First-principles data

compound; space group; system; functional; remark; energy relative to the P1 ordering with 50% unlike pairs [meV per atom]
triclinic FrCs3H4O4; P1; P1 chemical order, 45% hetero-pairs; PET-MAD-S 1.6 (machine-learned potential); -; 1.928
triclinic ZnIn3AsSe4; P1; P1 chemical order, 44% hetero-pairs; r²SCAN; -; 4.985
rhombohedral Cu3AgAl3; R3; -; PET-OMAD-S (machine-learned potential); -; 9.673
triclinic Fe4As3PSe4; P1; P1 chemical order, 40% hetero-pairs; HSE; -; -1.029
triclinic ordered NiBr0.5Cl1.5; P1; P1 chemical order, 36% hetero-pairs; HSE; doubtful: it includes the strain energy of another functional's geometry; -0.770
triclinic ZnGa2SeTe3; P1; P1 chemical order, 42% hetero-pairs; PBEsol+D3(BJ); doubtful: it includes the strain energy of another functional's geometry; 2.872